MgMoO4 (space group C2/c) by r2SCAN+D3(BJ) → harmonic average of the effective mass of holes over crystal directions 2.853 m₀
hexagonal Ti4AuSnC2 (space group P-6m2, #187) by MS-B86bl → DOS near E_F (about ±0.2 eV) 0.637 states/eV per atom
monoclinic Ga2TeSSe (space group Cc, #9) by HSE06 → calculated band-gap energy 2.5 eV
orthorhombic Ga3Al2P5 (space group Imm2, #44) by PBEsol (remark: without LO-TO splitting) → ω_max(Γ) 444 cm^-1
trigonal Ga3AlN4 (space group P3m1, #156), biaxial ε_∥ = -1.2%, (0001) plane by LDA → E(ε) − E(0) 4.849 meV atom⁻¹, average in-plane stress (σ_xx + σ_yy)/2 (tensile > 0) -5.766 GPa
tetragonal Ag3Al (space group I4/mmm, #139) by SCAN (remark: doubtful: it includes the strain energy of another functional's geometry) → enthalpy of formation -0.1 eV per atom
monoclinic BAl3P3As (space group Pm, #6) by DD-RSH-CAM → calculated band-gap energy 1.4 eV
monoclinic In8SnPb (space group C2/m, #12), biaxial ε_∥ = -1.6%, (010) plane by HSE06 (remark: doubtful: the k-mesh, or the interpolation on it, may be too coarse) → E(ε) − E(0) 2.416 meV atom⁻¹